Q: What does PET-OMat-S (machine-learned potential) give for HfTi3O8 [C222] (-1% biaxial strain in the (001) plane)?
A: The mean atomic volume is 12.2 Å3/atom.

Q: What does DFT-PBE give for ordered ZnS0.75Se0.25 [P3m1]?
A: The mean atomic volume is 21.0 Å3/atom.